{"compound": "melt-quenched amorphous Si26.1Y13.4O36.9N23.6", "method": "DFT (r2SCAN)", "remark": "a learned potential made the glass", "formation energy [eV per atom]": -2.45}
{"compound": "melt-quenched amorphous Si-Mg-O (cation ratio Si:Mg = 85:15)", "method": "r2SCAN+rVV10", "remark": "a learned potential made the glass", "ρ [g/cc]": 2.302, "Young modulus [GPa]": 68.3, "average number of nearest neighbors per cation": 4.06, "average nearest-neighbor bond length [Å]": 1.684, "formation energy [eV per atom]": -2.95}